First-principles data

* Al₂Pt₃Ir (#51): r2SCAN net magnetization 0.00 μ_B/atom
* Mg2CdZn2Se5 (Imm2): r²SCANh net magnetization 0.00 μ_B/atom
* Bi2Sn2S5 (Pnma): r²SCAN+rVV10 net magnetization 0.00 μ_B/atom
* YBi15O24 (P1): r²SCANh net magnetization 0.00 μ_B/atom
* Sn₃AgLa₃ (#63): r2SCAN (remark: the magnetic order is undecided) net magnetization 0.15 μ_B/atom
* Mg15ZnB144N16 (R3m): r2SCAN net magnetization 0.00 μ_B/atom
* ζ′-GaAg₂: r2SCAN net magnetization 0.00 μ_B/atom
* Zn2GeSe4 (I-42m): r²SCAN+rVV10 net magnetization 0.00 μ_B/atom